Q: What does DFT-r2SCAN give for Ta3NbNi4Pt4 in Pmm2 (remark: doubtful: it includes the strain energy of another functional's geometry)?
A: The enthalpy of mixing ΔH_mix from the Pmmn end members NbNiPt and TaNiPt is 2.498 meV/atom.